Simulation summary

Task: estimate the hybrid DFT (HSE06) result for a hafnium–oxygen defect pair (Hf_Ga–O_i) in monoclinic Ga2O3 (ground-state configuration in each charge state) (remark: it may have changed its form; not checked against measurements).
Answer: ΔE_form (-2% biaxial strain, (001) plane, q = -1, E_F at VBM) 556 meV